First-principles data

[PBEsol on HSE06 bands + spin-orbit coupling] 3R-MoSe2 in R3m, +0.75% uniaxial strain along [11-20] (remark: doubtful): μp (⊥ stress, avg., 300 K) = 168.6 cm² V⁻¹ s⁻¹